Simulation summary

## Ga7P3As3Sb in No. 160, +1.2% uniaxial strain along [0001]
DFT-PBEsol results
remark: without LO-TO splitting
top zone-centre optical mode: 358 1/cm

## BaCd2PtSi in I4mm
DFT-HSE06 results
theoretical energy gap: 0.00 eV

## Ca4GaSn in P4/mmm
DFT-r2SCAN results
remark: doubtful
room-temperature resistivity: 91.1 uOhm cm

## MgSiSb2 in Pna21
MACE-MPA-0 (machine-learned potential) results
V/N: 31.1 Å^3/atom

## AuInS2 in No. 115
PET-OMat-S (machine-learned potential) results
V/N: 24.9 Å^3/atom

## Sc2NbPt6Ni3 in No. 12
DFT (LDA) results
density of electronic states g(E) within roughly 0.4 eV on either side of the Fermi level: 0.507 states/eV per atom

## In3AlAsSb3 in Amm2
DFT-r2SCAN results
V/N: 32.0 Å^3/atom

## Zn6Ag2B in No. 225
DFT-HSE06 results
remark: doubtful
density of electronic states g(E) within roughly 0.2 eV on either side of the Fermi level: 0.319 states/eV per atom